First-principles data

silicon monovacancy near the interface of Si3N4 with the (111) face of silicon, 4.6 Å into Si from interface 1, 4-fold Si-coordinated site by HISS (remark: one site in one model; shallow levels aren't counted; a nearby site is lower; a lower state of another sort isn't counted) => stable charge with the Fermi level at the VBM of Si 1 e, stable charge with the Fermi level at the CBM of Si -1 e
O vacancy with added H near the interface of Hf0.5Zr0.5O2/SiO2 on Si(001), 0.1 Å into amorphous Hf0.5Zr0.5O2 from interface 2, the first SiO2/Hf0.5Zr0.5O2 interface by DFT-HSE06 (remark: one site in one model; shallow levels aren't counted; the passivant doesn't stay bonded at the defect; includes a wider rearrangement of the stack; its depth differs with its charge) => stable charge with the Fermi level at the VBM of Si 3 e, stable charge with the Fermi level at the CBM of Si 1 e